Calculated properties

monoclinic W$_{3}$NbS$_{7}$Se (Pm)
functional: optB88-vdW
density of states within about 0.4 eV of the Fermi level: 0.237 states/eV per atom

orthorhombic ordered Ta$_{0.5}$Nb$_{0.5}$Mo$_{0.5}$W$_{0.5}$Se$_{4}$ (Pmm2)
functional: GFN1-xTB (tight binding)
density of states within about 0.4 eV of the Fermi level: 0.471 states/eV per atom
highest zone-centre vibration of the computed cell: 292.5 cm⁻¹
energy of mixing from TaNbW2Se8 and TaNbMo2Se8 in the Pmm2 structure: -0.802 meV/atom

tetragonal VTi$_{2}$N$_{3}$ (I4/mmm), (0 0 1) slab, 12.5 Å film
functional: r2SCAN
mean distance to the nearest neighbour: 2.038 Å
distance between the film's outermost nuclei: 10.64 Å
shortest distance between two atoms: 1.943 Å

LiYHfZr (P3m1), neutral Li vacancy, 36-atom cell
functional: PBEsol
density of states within about 0.4 eV of the Fermi level: 1.117 states/eV per atom

magnesium oxide (MgO), (110)-cut slab, about 8 Å thick
functional: r2SCAN
electron affinity: 2.2 eV

tetragonal NiCo$_{2}$RuSi$_{8}$ (P4/mmm), Au dopant on a Co site, 1 in 4
functional: PET-OMat-S (machine-learned potential)
substitution energy: 1.6 eV

HfTi3N4 (P4/mmm), (110) surface, 6.5 Å film
functional: PBE
work function: 2.7 eV

triclinic ordered SnS$_{1.25}$Se$_{0.75}$ (P1), neutral native S interstitial, 24-atom cell
functional: PBE+D3(BJ)
largest shift of a host atom: 0.428 Å